First-principles data

Calculations on MnVO4 (space group Cmcm) with r2SCAN+U yield an atomic volume of 11.8 A^3/atom.
Calculations on Tl$_4$As$_2$S$_5$ (space group Cm, no. 8) with r2SCAN+rVV10 yield an atomic volume of 27.0 A^3/atom.
With r2SCAN+rVV10, we obtain for Th$_3$Sb$_2$As$_2$ (space group I2$_1$3, no. 199) an atomic volume of 27.4 A^3/atom.
With r²SCAN, we obtain for Sr$_4$Ru$_3$O$_{12}$ (space group Pmn2$_1$, no. 31) an atomic volume of 12.8 A^3/atom.
Calculations on TmAuGe (space group P63mc) with r²SCAN yield an atomic volume of 20.1 A^3/atom.
With r2SCAN+U, we obtain for Ba2Cu(PO4)2 (space group C2/m) an atomic volume of 16.0 A^3/atom.
Calculations on Ge$_2$Te$_3$ (space group P$\bar{3}$1m, no. 162) with r2SCAN+rVV10 yield an atomic volume of 29.5 A^3/atom.
With r²SCAN, we obtain for HgAl2Te4 (space group I-4) an atomic volume of 32.9 A^3/atom.